The initial uptake of pentakis(dimethylamido)tantalum after the inhibitor butanethiol (100 Pa; a full layer wherever it stays) on Cu(111) (bare) versus SiOCH, represented by methylated amorphous SiO2 with 2.8 Si–CH3 and 1.4 OH per nm² (precursor partial pressure 10 Pa) was studied in transition-state theory on optB88-vdW//r2SCAN+rVV10 (no better than guessing on published processes) (remark: r2SCAN+rVV10 missed its lab check on sticking probabilities; first steps on ideal surfaces, not a film's selectivity; one patch of a glass that a learned potential made; the limits are for a further step that takes 1 s or no time; the slab may have a lower form; this approach missed its lab check on selectivity; uptake on Cu(111) is rough), where its lower bound on log10(r_uptake on Cu(111) / r_uptake on SiOCH) at 150 °C equals -39.8, its lower bound on log10(r_uptake on Cu(111) / r_uptake on SiOCH) at 250 °C equals -35.8, its upper bound for the uptake rate on Cu(111) relative to that on SiOCH, as log10, at 150 °C equals -29.1 and its upper bound for the uptake rate on Cu(111) relative to that on SiOCH, as log10, at 250 °C equals -24.6.